| compound | space group | functional | mean phonon frequency (Co) [cm-1] | mean phonon frequency (Ge) [cm-1] | mean phonon frequency (O) [cm-1] |
|---|---|---|---|---|---|
| Co10Ge3O16 | R-3m, no. 166 | r²SCAN+U | 212 | 292 | 448 |